We ran a study of an altermagnet's splitting in HSE06 (with r2SCAN's k-mesh correction) on KCu2H3S2O10 (space group C2/m, No. 12) (remark: from a coarse k-mesh) and found that its mean AM spin splitting at the HSE06 level is 0.039 eV.
We ran HSE06 hybrid DFT on Fe2TiO5 (space group Cc) and found that its mean AM spin splitting at the HSE06 level is 0.079 eV.
We ran HSE06 hybrid DFT on CuFe2O2F4 (space group P4_2/mnm, No. 136) and found that its mean AM spin splitting at the HSE06 level is 0.094 eV.
When InOsO4 (indium osmium oxide) (space group Pnc2, No. 30) is calculated with a test of r2SCAN's magnetic order (no splitting calculated) (remark: not an altermagnet), the mean AM spin splitting at the HSE06 level is 0.000 eV.